First-principles data

With r2SCAN+rVV10, we obtain for a neutral Ag vacancy in Ag2Hg4Cd2In2TeS9 (C2) a change in total supercell magnetisation on introducing a vacancy of 0.00 μ_B.

With RPBE, we obtain for the (001) surface of Cs2Pd3S4 (Fmmm) (slab: large) (remark: relaxed again to a c axis 13% longer than its try's) a *OH adsorption energy ΔE from RPBE of 1.87 eV, a *OOH adsorption energy ΔE from RPBE of 4.40 eV and a RPBE adsorption energy difference (OH minus OOH) of -2.53 eV.

With HSE06, we obtain for tetragonal GaZn2PN4 (I-4) a total magnetic moment per atom of 0.00 μB/atom.

Calculations on hexagonal Y3Ca2Ge3 (P63/mcm) with r2SCAN yield a volume per atom of 25.9 Å3/atom.